Simulation summary

Q: What does AM05 give for Ga$_{4}$P$_{3}$Bi in #160?
A: The density of states within about 0.2 eV of the Fermi level is 0.128 states/eV per atom.

Q: What does HSEsol give for WMoVCrC₂ in P4mm?
A: The density of states within about 0.2 eV of the Fermi level is 0.328 states/eV per atom, the shear modulus (Hill average) is 202.8 GPa, the Young's modulus (Hill average) is 510.3 GPa, the elastic constant C11 is 645.4 GPa, the elastic constant C12 is 229.4 GPa and the elastic constant C13 is 207.8 GPa.